DFT results

Formula  Space group  System  Method  Remark  Result
amorphous SiO2 of ordinary density, built by bond switching  -  one CH4 molecule, at one cell's bottleneck, in a ring of 10 Si and 10 O atoms, centred 2.54 Å from the nearest atom of the undisturbed glass, closest contact H to O 2.16 Å, at the transition state  r2SCAN+rVV10  the glass is a bond-switching model  net charge of the molecule from Bader analysis 0.01 e; longest intramolecular bond length 1.089 angstrom; maximum atomic displacement of the glass 0.26 angstrom; strain energy stored in the glass 0.23 eV
4H-SiC  -  carbon–boron defect pair (C(i)–B(Si)), 4H polytype, charge +1, Cs symmetry, local vibrational mode: the 4th highest of 5, mostly of atoms other than the defect's C and B, in a phonon gap  r2SCAN meta-GGA  -  modal kinetic energy fraction (one C at 1.47 Å from the defect C) 0.30; modal kinetic energy fraction (one C at 1.48 Å from the defect C) 0.26; higher of the kinetic energy distribution (KED) fractions for the 2 carbon atoms 1.57 Å from the defect's boron 0.03; fraction of the mode's kinetic energy on a C atom 1.57 Å from the defect's B atom (smaller fraction of 2 such atoms) 0.02
gas-phase reaction Hf(CH3)2Cp2 + cyclo[NHSiH2NHSiH2] → Hf(cyclo[NSiH2NHSiH2])(CH3)Cp2 + CH4  -  second reactant: a molecular model of a silazane ring of two Si; surface modeled: silicon nitride  PW6B95-D3(BJ)//ωB97X-D3(BJ)  not checked against measurements; a structure keeps a stray imaginary mode  enthalpy of reaction at 298 K -146.5 kJ/mol
alpha-Al2O3  R-3c  N on O's site next to interstitial H, charge -1, spin 1/2, about C1 symmetry, nucleus: H with 2 Al at 1.93 to 1.96 Å and 6 O at 2.02 to 2.04 Å, part of the defect and with the most spin  HSE06 hybrid DFT  this charge is never the stable one  weakest principal component of the ¹H hyperfine interaction 1409 MHz; intermediate-magnitude principal value of the ¹H hyperfine tensor 1410 MHz; largest-magnitude principal value of the ¹H hyperfine tensor 1434 MHz
wurtzite ZnO  -  zinc-site platinum (Pt(Zn))  r2SCAN meta-GGA  -  d_min(Pt–O), q = +3 1.94 angstrom; off-center displacement of Pt (charge state +3) 0.35 angstrom; d_min(Pt–O), q = 0 2.04 angstrom; off-center displacement of Pt (charge state 0) 0.54 angstrom; d_min(Pt–O), q = -1 2.05 angstrom; off-center displacement of Pt (charge state -1) 0.82 angstrom
amorphous 1:3:6 indium-gallium-zinc oxide  -  Zn atom (bonded to 5 O; 2.58 Å from the defect) at an O vacancy (charge 0; the missing O was bonded to 1 Ga and 2 Zn; nearest metals Zn at 1.6 Å, Ga at 1.6 Å, Zn at 2.2 Å, Zn at 2.6 Å and Ga at 3.3 Å)  r2SCAN meta-GGA  such values missed their lab check; a learned potential made the glass  C_Q(⁶⁷Zn) 18.0 MHz; asymmetry parameter η of the electric field gradient tensor 0.53
the gas-phase protolysis AlF3 + HCl → AlClF2 + HF  -  -  ωB97M-V//ωB97X-D3(BJ)  this method missed its lab check on activation energies; the saddle lies below the separated products  enthalpy barrier at 298 K with respect to the free reactants on the singlet potential energy surface -24.4 kJ/mol
single sodium atom on free-standing graphene with a divacancy whose 4 rim atoms alternate N, O, N, ...  -  -  HSE06+rVV10 on r2SCAN+rVV10 geometries  the same calculation in r2SCAN+rVV10 missed its lab check  depth of the deepest binding site below the free-atom energy (positive if bound) 2.63 eV; ΔE_TS for atom permeation, referenced to the gas-phase atom -1.59 eV; energy at the most stable site relative to an adatom on the pristine sheet -1.83 eV; transition-state energy for passing through the sheet, relative to an adatom on the pristine sheet -0.79 eV
beta-Si3N4  P6_3/m  platinum in an interstitial position (Pt(i)), N↑ − N↓ equivalent to 1 μB at q = -1 and 0 μB at q = -2  HSE06 hybrid DFT  one charge is never the lowest (negative U)  ΔQ in the one-dimensional configuration coordinate diagram (-1/-2) 1.44 amu^½ Å; maximum ionic displacement between the -1 and -2 charge states 0.11 angstrom
the gas-phase ligand exchange TaBr5 + SiH3N(CH3)2 → Ta(N(CH3)2)Br4 + SiH3Br  -  -  PW6B95-D3(BJ)//ωB97X-D3(BJ)  not checked against measurements  enthalpy barrier at 298 K with respect to the free reactants on the singlet potential energy surface 9.4 kJ/mol
*C2H4 → *CH2CH + *H on the Al/Ni-terminated NiAl(110) facet  -  -  r2SCAN+rVV10//rev-vdW-DF2  not checked against measurements  Δ_rE for separately adsorbed species 0.06 eV
BaAg2  P6/mmm  cell and coordinates from the r²SCAN meta-GGA  HSE06 hybrid DFT  -  Fermi velocity averaged over the Fermi surface 8.54 ×10⁵ m/s